Computed values

Calculations on a nearest-neighbor Al_Zr–Al_Zr pair in monoclinic zirconium dioxide (in the q = 0 charge state) with r2SCAN yield an avg. Bader charge (2 O sites, 4.0 Å from defect center) of -1.40 e, a net Bader charge of one zirconium atom located 4.8 Å from the centre of the defect of 2.66 e and an avg. Bader charge (2 Zr sites, 5.1 Å from defect center) of 2.65 e.